First-principles data

Crystal & Symmetry & Method & net magnetic moment μ [Bohr magnetons per atom] \\
\hline
NiCr$_{2}$TiO$_{6}$ & #146 & GGA-PBEsol & 0.4 \\